Calculations on the reaction Ru(hfac)* → Ru* + hfac* on Ru(0001) (hfac: hexafluoroacetylacetonate) with optB88-vdW//rev-vdW-DF2 (remark: the same calculation in rev-vdW-DF2 missed its lab check; an earlier saddle may be higher) yield an activation barrier from the adsorbed reactant of 0.23 eV.
Calculations on the reaction MoO(Cp)* → MoO* + (Cp)* on Mo(110) with optB88-vdW//rev-vdW-DF2 (remark: the same calculation in rev-vdW-DF2 missed its lab check) yield an activation barrier from the adsorbed reactant of 0.88 eV.
Calculations on the reaction cyclo[CH2CH2CH2CH2CH2CH2]* → cyclo[CH2CH2CH2CH2CH2CH]* + H* on Si-terminated C54-TiSi2(111) with rev-vdW-DF2 (remark: this method missed its lab check) yield an activation barrier from the adsorbed reactant of 1.45 eV and an energy of the transition state relative to the gas-phase reactant of 1.02 eV.
With RPBE//rev-vdW-DF2, we obtain for the dissociation of adsorbed cyclo[CH(SiI2)CHCHCHCH] into adsorbed Cp and SiI2 on the Si-terminated TiSi(210) surface (lattice parameters b < c < a) (remark: close to its periodic image, so may depend on the cell's size; the saddle is mainly another motion than the bond's breaking; further bonds break past the saddle) an activation barrier from the adsorbed reactant of 0.07 eV.
With optB88-vdW//rev-vdW-DF2, we obtain for the reaction SiCl2OH* → SiCl2* + OH* on Mo/Si-terminated tetragonal MoSi2(110) (remark: the same calculation in rev-vdW-DF2 missed its lab check) an activation barrier from the adsorbed reactant of 0.64 eV.
With optB88-vdW//rev-vdW-DF2, we obtain for the reaction Ir(cod)* → Ir(cyclo[CCH2CH2CHCHCH2CH2CH])* + H* on Ir(211) (cod: 1,5-cyclooctadiene) (remark: the same calculation in rev-vdW-DF2 missed its lab check) an activation barrier from the adsorbed reactant of 0.28 eV.
With RPBE//rev-vdW-DF2, we obtain for the surface reaction CH3CH2CH* → CH3CH2C* + H* on the Ni-terminated δ-Ni2Si(100) surface (axes b < a < c) an activation barrier from the adsorbed reactant of 0.82 eV.
Calculations on the elementary step C2H4* → 2CH2* on the Co(0001) surface with RPBE//rev-vdW-DF2 yield an activation barrier from the adsorbed reactant of 1.09 eV and an energy of the transition state relative to the gas-phase reactant of 0.81 eV.
Calculations on Si(CH3)(CHCH2)* dissociation into SiCHCH2* and CH3* on the Al-terminated θ-CuAl2(001) surface with rev-vdW-DF2 (remark: this method missed its lab check) yield an activation barrier from the adsorbed reactant of 1.17 eV.
With r2SCAN+rVV10//rev-vdW-DF2, we obtain for dissociation of I from adsorbed SiIOC(CH3)(CHC(CH3)(O)), leaving SiOC(CH3)(CHC(CH3)(O))* with I* also adsorbed, on the Si-terminated (111) facet of CoSi2 (remark: the same calculation in rev-vdW-DF2 missed its lab check) an activation barrier from the adsorbed reactant of 0.73 eV.
With rev-vdW-DF2, we obtain for the loss of fluorine from Al(N(CH3)2)3F* to form Al(N(CH3)2)3* and F* on aluminum-terminated RuAl(100) (remark: this method missed its lab check) an activation barrier from the adsorbed reactant of 0.55 eV.
Calculations on the loss of one H atom from adsorbed HCOOH to the Ni(111) surface, leaving HCOO* and H* with r2SCAN+rVV10//rev-vdW-DF2 (remark: the same calculation in rev-vdW-DF2 missed its lab check) yield an activation barrier from the adsorbed reactant of 0.38 eV and an energy of the transition state relative to the gas-phase reactant of -0.46 eV.
With optB88-vdW//rev-vdW-DF2, we obtain for CCHC* dissociation into CHC* and C* on Rh(111) with 13.9 preadsorbed O atoms per nm² (simulation cell of 1.01 nm² in the surface plane) (remark: the same calculation in rev-vdW-DF2 missed its lab check on clean surfaces' barriers; the surface itself rearranges; the layer rearranges into a higher form than its reference, and a lower one may exist; an adsorbed state may be short-lived; the saddle has no imaginary mode on a rigid slab; the barrier may be too low, as DFT didn't follow the whole path) an activation barrier from the adsorbed reactant of 2.03 eV.
With optB88-vdW//rev-vdW-DF2, we obtain for CH3CH2CH* dissociation to CH3CH2C* + H* on Si-terminated IrSi(011) (cell axes ordered b < a < c) (remark: the same calculation in rev-vdW-DF2 missed its lab check) an activation barrier from the adsorbed reactant of 1.20 eV.
Calculations on CH3C(C)C(CH2)CH3* dissociation to CH3C(C)C(CH)CH3* + H* over the Ru/Si-terminated CsCl-type RuSi(110) slab with optB88-vdW//rev-vdW-DF2 (remark: the same calculation in rev-vdW-DF2 missed its lab check) yield an activation barrier from the adsorbed reactant of 0.86 eV.
Calculations on N atom transfer from adsorbed HCN to the Si-terminated TaSi2(10-12) surface, leaving CH* with RPBE//rev-vdW-DF2 yield an activation barrier from the adsorbed reactant of 0.86 eV and an energy of the transition state relative to the gas-phase reactant of -0.39 eV.
Calculations on the dissociation of adsorbed CH2C into adsorbed CHC and H on the Al/Co-terminated CoAl(110) surface with optB88-vdW//rev-vdW-DF2 (remark: the same calculation in rev-vdW-DF2 missed its lab check) yield an activation barrier from the adsorbed reactant of 0.95 eV.
Calculations on Al(CH3)F(ads) → AlF(ads) + CH3(ads) on Al3Ta(110) with Al termination with r2SCAN+rVV10//rev-vdW-DF2 (remark: the same calculation in rev-vdW-DF2 missed its lab check; the saddle has no imaginary mode on a rigid slab; the top lies below the separated reactants or products) yield an activation barrier from the adsorbed reactant of 1.01 eV.
Calculations on the decomposition of adsorbed BN to adsorbed atomic B and N on silicon-terminated PtSi(011) (b < a < c axis convention) with RPBE//rev-vdW-DF2 (remark: the surface itself rearranges; the barrier may be far too high, as the path may not begin at the reactant's lowest pose) yield an activation barrier from the adsorbed reactant of 2.72 eV.
With RPBE//rev-vdW-DF2, we obtain for CH3CCH(ads) → CH3CC(ads) + H(ads) on Al-terminated γ-TiAl(110) an activation barrier from the adsorbed reactant of 0.55 eV and an energy of the transition state relative to the gas-phase reactant of -0.96 eV.
Calculations on CH2NC(ads) → CH2(ads) + CN(ads) on W(110) with rev-vdW-DF2 (remark: this method missed its lab check) yield an activation barrier from the adsorbed reactant of 0.57 eV.
Calculations on the reaction MoO2(NH2)* → MoO(NH2)* + O* on Mo/N-terminated β-Mo2N(001) with RPBE//rev-vdW-DF2 yield an activation barrier from the adsorbed reactant of 1.04 eV.
With optB88-vdW//rev-vdW-DF2, we obtain for the reaction CH3C(CH3)NCCH* → CH3C(CH3)N* + CHC* on Co/Si-terminated CoSi(100) (remark: the same calculation in rev-vdW-DF2 missed its lab check; the barrier may be too low, as DFT didn't follow the whole path) an activation barrier from the adsorbed reactant of 0.77 eV and an energy of the transition state relative to the gas-phase reactant of -1.81 eV.
Calculations on the dissociation of adsorbed CHOH into adsorbed HCO and H on the Ni/Si-terminated NiSi(111) surface with optB88-vdW//rev-vdW-DF2 (remark: the same calculation in rev-vdW-DF2 missed its lab check) yield an activation barrier from the adsorbed reactant of 0.50 eV.